Calculated properties

At the transition-state theory on r²SCAN+rVV10 (no better than guessing on published processes) level, the initial uptake of dicarbonyl(methylcyclopentadienyl)(nitrosyl)molybdenum after the inhibitor butanethiol (100 Pa; a layer with a one-molecule gap in each cell wherever it stays) on bare TiN(100) vs. amorphous SiO₂ (4.1 OH nm⁻²) (precursor partial pressure 10 Pa) (remark: this method missed its lab check on sticking probabilities; first steps on ideal surfaces, not a film's selectivity; one patch of a glass that a learned potential made; the limits are for a further step that takes 1 s or no time; the slab has a lower form; this approach missed its lab check on selectivity; uptake on TiN(100) is rough) shows a lower limit of log10 of the uptake rate on TiN(100) over that on SiO2 (350 °C) of -9.2 and a upper limit of log10 of the uptake rate on TiN(100) over that on SiO2 (350 °C) of -7.3.